Simulation summary

Task: estimate the DFT (r2SCAN) result for MnCuAuZn (No. 216).
Answer: interband ε2 (0.5 eV) 34, interband ε2 (0.75 eV) 9.9, interband ε2 (1 eV) 6.8, interband ε2 (1.25 eV) 7.1, interband ε2 (1.5 eV) 13 and interband ε2 (2 eV) 6.2

Task: estimate the DFT (r2SCAN) result for HfTa3C2 (No. 164).
Answer: interband ε2 (3 eV) 14 and interband ε2 (5 eV) 12

Q: What does DFT (r2SCAN) give for RhPt (No. 12)?
A: The interband ε2 (3 eV) is 12 and the interband ε2 (5 eV) is 4.2.

Task: estimate the DFT (r2SCAN) result for Pt5Ge (No. 12).
Answer: interband ε2 (0.5 eV) 89, interband ε2 (0.75 eV) 61, interband ε2 (1 eV) 55, interband ε2 (1.25 eV) 49, interband ε2 (1.5 eV) 39 and interband ε2 (2 eV) 27

Q: What does DFT (r2SCAN) give for Ni2PtZn (No. 119)?
A: The interband ε2 (0.5 eV) is 52, the interband ε2 (0.75 eV) is 42, the interband ε2 (1 eV) is 36, the interband ε2 (1.25 eV) is 32, the interband ε2 (1.5 eV) is 35 and the interband ε2 (2 eV) is 26.

Q: What does DFT (r2SCAN) give for CsHg2 (No. 74)?
A: The interband ε2 (0.5 eV) is 21, the interband ε2 (0.75 eV) is 14, the interband ε2 (1 eV) is 11, the interband ε2 (1.25 eV) is 7.7, the interband ε2 (1.5 eV) is 4.3 and the interband ε2 (2 eV) is 3.3.

Q: What does DFT (r2SCAN) give for Y2InGa3 (No. 69)?
A: The interband ε2 (0.5 eV) is 14, the interband ε2 (0.75 eV) is 9.3, the interband ε2 (1 eV) is 7.9, the interband ε2 (1.25 eV) is 12, the interband ε2 (1.5 eV) is 19 and the interband ε2 (2 eV) is 17.

Q: What does DFT (r2SCAN) give for SrIn3Sn (No. 63)?
A: The interband ε2 (0.5 eV) is 34, the interband ε2 (0.75 eV) is 27, the interband ε2 (1 eV) is 22, the interband ε2 (1.25 eV) is 24, the interband ε2 (1.5 eV) is 25 and the interband ε2 (2 eV) is 28.

Q: What does DFT (r2SCAN) give for YAu3Si2 (C2/m)?
A: The interband ε2 (0.5 eV) is 66, the interband ε2 (0.75 eV) is 41, the interband ε2 (1 eV) is 31, the interband ε2 (1.25 eV) is 30, the interband ε2 (1.5 eV) is 25 and the interband ε2 (2 eV) is 18.

Task: estimate the DFT (r2SCAN) result for Ti3TaNi12 (No. 123).
Answer: interband ε2 (3 eV) 25 and interband ε2 (5 eV) 7.4

Task: estimate the DFT (r2SCAN) result for Ba2Pd3Zn5 (No. 72).
Answer: interband ε2 (0.5 eV) 66, interband ε2 (0.75 eV) 43, interband ε2 (1 eV) 32, interband ε2 (1.25 eV) 25, interband ε2 (1.5 eV) 25 and interband ε2 (2 eV) 15

Q: What does DFT (r2SCAN) give for SrMgIn6 (Amm2)?
A: The interband ε2 (3 eV) is 8.4 and the interband ε2 (5 eV) is 3.0.

Task: estimate the DFT (r2SCAN) result for Ta3FeB7 (Cmcm).
Answer: interband ε2 (3 eV) 15 and interband ε2 (5 eV) 9.8

Q: What does DFT (r2SCAN) give for W4Mn3 (No. 191)?
A: The interband ε2 (0.5 eV) is 103, the interband ε2 (0.75 eV) is 71, the interband ε2 (1 eV) is 63, the interband ε2 (1.25 eV) is 54, the interband ε2 (1.5 eV) is 39 and the interband ε2 (2 eV) is 29.

Q: What does DFT (r2SCAN) give for Ca3Mg4Rh4 (No. 71)?
A: The interband ε2 (3 eV) is 12 and the interband ε2 (5 eV) is 2.7.

Task: estimate the DFT (r2SCAN) result for MgAg4Al (Amm2).
Answer: interband ε2 (0.5 eV) 70, interband ε2 (0.75 eV) 23, interband ε2 (1 eV) 13, interband ε2 (1.25 eV) 10, interband ε2 (1.5 eV) 8.6 and interband ε2 (2 eV) 11